LDA gives 3R-MoSSe [R3m] a calculated lowest direct bandgap of 1.669 eV.
r2SCAN+D3(BJ)-ATM predicts that Bi₃Sb₃Se₄Te₅ [Cm, monoclinic] has a calculated lowest direct bandgap of 0.172 eV.
PBE predicts that SrLi₄CTe(112̄0) [R3m, rhombohedral] (6.4 Å film) (remark: doubtful: the cells may differ in a second way, such as a distortion that only some of them made, so their differences needn't come from the stated change) has a calculated lowest direct bandgap of 0.233 eV.
r2SCAN+D4 predicts that CsNC(010) [Amm2, orthorhombic] (11.5 Å film) has a calculated lowest direct bandgap of 5.281 eV.